[rev-vdW-DF2] ordered Sn0.5Ge0.5S0.5Se0.5 (space group Pm, monoclinic), +0.75% shear, axes [100] and [001]: CBM effective mass = 0.25 m0
[GGA-PBEsol] CdAl4Sb4Se (space group R3m, rhombohedral), uniaxially strained by +1.2% along [11-20]: CBM effective mass = 0.10 m0